PBE predicts that SnTiO2S2 (Cmmm) has a formation energy per atom of -1.3 eV per atom.
PBEsol predicts that BaSrHfTiO6 (Pmm2) has a formation energy per atom of -3.3 eV per atom.
PET-MAD-S 1.6 (machine-learned potential) gives scandium indium aluminum nitride (Sc2InAl3N6) (Amm2) a formation energy per atom of -1.3 eV per atom.
PBEsol predicts that strontium cadmium fluoride (SrCdF4) (P4/mmm) has a formation energy per atom of -3.0 eV per atom.
rev-vdW-DF2 predicts that SnGe3Se3Te (Pm) has a formation energy per atom of -0.2 eV per atom.
r2SCAN gives rock-salt SnP (remark: doubtful: it includes the strain energy of another functional's geometry) a formation energy per atom of 0.0 eV per atom.
LAK gives lanthanum strontium niobium oxide (LaSr2NbO6) (P4/mmm) (remark: doubtful: it includes the strain energy of another functional's geometry) a formation energy per atom of -2.9 eV per atom.
PBE predicts that lithium iron telluride (Li2FeTe2) (P-4m2) (spins ferromagnetic) has a formation energy per atom of -0.5 eV per atom.